Simulation summary

bare C54-TiSi2(001), surface Ti atom (bonded to 8 Si, and to Cl of the adsorbate; level with the adsorbate-free surface's top heavy atom; one of 2 alike) beside intact adsorbed SiCl4, coverage 0.64 per nm² / r2SCAN on r2SCAN+rVV10 geometries (remark: the thin slab distorts; the surface is metastable, as it has a lower form; at best metastable, as a reacted form is lower) / Bader charge of Ti (ground state): 1.23 e / Bader charge of Ti (with the core hole, counting its charge): 0.83 e